First-principles data

Formula, Space group, Functional, Remark, Result
Ca6Cu2AuBi3, Immm, hybrid DFT (HSE06), doubtful: it includes the strain energy of another functional's geometry, enthalpy of mixing ΔH_mix from the Fm-3m end members Ca2AuBi and Ca2CuBi -0.731 meV/atom
Ti3Ir2NiZnAl2, "Amm2, orthorhombic", DFT (r2SCAN), doubtful, electron-phonon coupling parameter 0.451; electron mean free path λ (300 K) 2.788 nm